[transition-state theory on rev-vdW-DF2//r2SCAN+rVV10] bare Cu(100) surface, reaction MoCl5 → MoCl4* + Cl* at a full inhibitor layer of aniline (bound by aniline → C6H6N* + ½ H2; 3.9 per nm²), surface cell area 1.01 nm², p = 10 Pa (remark: not checked against measurements; from a constrained structure, not a true saddle; the adsorbed precursor is ionized, so this holds only at about one per cell; the inhibitors move aside, over an unknown barrier; the product can fall back, so it assumes a further step that takes 1 s; the top may be a constrained point on the way into the layer; with estimated vibrations): log10 of the net rate per site in s⁻¹, ignoring competing reactions (250 °C) = -5.6, log10 of the net rate per site in s⁻¹, ignoring competing reactions (400 °C) = -4.8, log10 of the net rate per site in s⁻¹, ignoring competing reactions (550 °C) = -6.1
[transition-state theory on optB88-vdW//r2SCAN+rVV10] amorphous HfO2 with 6.7×10¹⁴ OH/cm², reaction O-[C3H9Si]* + Hf(OiPr)4 → O-Hf(OiPr)3* + [C3H9Si]OiPr (Hf(OiPr)4 = tetraisopropoxohafnium) at a full inhibitor layer of (dimethylamino)trimethylsilane (bound by SiMe3(NMe2) + H* → SiC3H9* + C2H7N; 2.5 per nm²), surface cell area 1.19 nm², p = 10 Pa (remark: not checked against measurements; crowded by its periodic images; one patch of a glass that a learned potential made; with estimated vibrations): log10 of the rate constant of the reaction from the adsorbed state in s⁻¹ (250 °C) = -3.8